DFT results

C22H30O4S2Si2 (P-1) / r2SCAN+rVV10 / conduction-band density-of-states effective mass: 9.1 m_e / effective density of states in the conduction band at 300 K: 6.9e+20 cm^-3 / energy of the next conduction band above the lowest one: 0.49 eV / mdh*: 16 m_e / effective DOS Nv (T = 300 K): 1.6e+21 cm^-3 / splitting of the top two valence bands: 0.60 eV
C7H9N3S (P2_1/c, no. 14) / r2SCAN+rVV10 / conduction-band density-of-states effective mass: 3.5 m_e / effective density of states in the conduction band at 300 K: 1.7e+20 cm^-3 / energy of the next conduction band above the lowest one: 0.00 eV / hole effective mass mh*: 7.5 m_e / mdh*: 9.1 m_e / effective DOS Nv (T = 300 K): 6.9e+20 cm^-3
NaTi2V3O12 (R-3c, no. 167) / DFT (r2SCAN) / conduction-band density-of-states effective mass: 7.3 m_e / effective density of states in the conduction band at 300 K: 4.9e+20 cm^-3 / energy of the next conduction band above the lowest one: 0.00 eV / hole effective mass mh*: 2.3 m_e / mdh*: 2.5 m_e / effective DOS Nv (T = 300 K): 9.7e+19 cm^-3
Sr2ErPaS6 (P2_1/c, no. 14) / r2SCAN+rVV10 / conduction-band density-of-states effective mass: 22 m_e / effective density of states in the conduction band at 300 K: 2.7e+21 cm^-3 / energy of the next conduction band above the lowest one: 0.00 eV / hole effective mass mh*: 2.8 m_e / mdh*: 5.1 m_e / effective DOS Nv (T = 300 K): 2.9e+20 cm^-3
KAmO4 (C2/c, no. 15) / DFT (r2SCAN) / conduction-band density-of-states effective mass: 6.2 m_e / effective density of states in the conduction band at 300 K: 3.8e+20 cm^-3 / energy of the next same-spin conduction band above the lowest conduction band: 0.21 eV / hole effective mass mh*: 4.9 m_e / mdh*: 12 m_e / effective DOS Nv (T = 300 K): 1e+21 cm^-3
PbCd6O8 (Fm-3m, no. 225) / DFT (r2SCAN) / conduction-band density-of-states effective mass: 0.18 m_e / effective density of states in the conduction band at 300 K: 1.9e+18 cm^-3 / energy of the next conduction band above the lowest one: 3.38 eV / hole effective mass mh*: 1.1 m_e / mdh*: 5.1 m_e / effective DOS Nv (T = 300 K): 2.9e+20 cm^-3
Al2V4O9 (C2/c, no. 15) / r2SCAN+U / conduction-band density-of-states effective mass: 7.7 m_e / effective density of states in the conduction band at 300 K: 5.3e+20 cm^-3 / energy of the next same-spin conduction band above the lowest conduction band: 0.00 eV / hole effective mass mh*: 11 m_e / mdh*: 9.7 m_e / effective DOS Nv (T = 300 K): 7.6e+20 cm^-3
C9H5N3 (P2_1/c, no. 14) / r2SCAN+rVV10 / conduction-band density-of-states effective mass: 7.8 m_e / effective density of states in the conduction band at 300 K: 5.5e+20 cm^-3 / energy of the next conduction band above the lowest one: 0.00 eV / hole effective mass mh*: 4.9 m_e / mdh*: 5.5 m_e / effective DOS Nv (T = 300 K): 3.2e+20 cm^-3